First-principles data

Calculations on hexagonal Sc6FeCu5O13 [P-6m2] with r2SCAN+U yield a volume of 13 Å³/atom. With r²SCAN, we obtain for triclinic KSc3In3NO2F20 [P-1] a net moment of 0.0 μB/atom. With r²SCAN, we obtain for Mg6ZnFe17O31N [P1] a bulk modulus of 184 GPa. With r²SCAN, we obtain for tetragonal InNi3Co2 [P4mm] a net moment of 0.8 μB/atom.